When cubic thallium manganese fluoride [Pm-3m, No. 221] is calculated with DFT-r2SCAN, the total magnetic moment per atom is 0.00 μB per atom.

We ran r2SCAN+rVV10 on Cs3AsO4 [Pnma] (remark: without LO-TO splitting) and found that its top zone-centre optical mode is 805 cm-1.

When BiCuOI2 [P4/nmm] is calculated with DFT-HSE06, the calculated E_gap is 1.00 eV.

We ran r2SCAN+rVV10, for the best-conducting or the mean polarisation on trigonal PbSnTe4 [P3m1, No. 156] (remark: above a zero of ε1 at 5.92 eV that is too damped to count) and found that its lowest plasmon energy (best-conducting or mean polarization) is 15.98 eV.